DFT results

| Formula | Case | Theory | Remark | Quadrupole coupling C_Q of ¹⁷O [MHz] | Field-gradient asymmetry η |
|---|---|---|---|---|---|
| glassy InGaZnO₄ | O atom (bonded to 2 Ga and 1 Zn; 3.92 Å from the defect) at an O vacancy (charge +2; the missing O was bonded to 2 In and 1 Ga; nearest metals In at 2.3 Å, Ga at 2.9 Å, In at 3.0 Å, Ga at 3.7 Å and Ga at 3.8 Å) | r2SCAN | such values missed their lab check; a learned potential made the glass | 5.57 | 0.81 |